Q: What does r2SCAN+U give for Ba2 F11 Mn2 [P3_2, no. 145]?
A: The elastic constant C11 is 60.9 GPa, the elastic constant C12 is 25.1 GPa, the elastic constant C13 is 29.2 GPa, the elastic constant C33 is 77.6 GPa, the elastic constant C44 is 21.4 GPa and the elastic constant C14 is 2.5 GPa.

Q: What does r²SCAN give for Hf1 P2 Sr1 [R-3m, no. 166]?
A: The elastic constant C11 is 154 GPa, the elastic constant C12 is 39.0 GPa, the elastic constant C13 is 51.4 GPa, the elastic constant C33 is 155 GPa, the elastic constant C44 is 69.3 GPa and the elastic constant C14 is 22.2 GPa.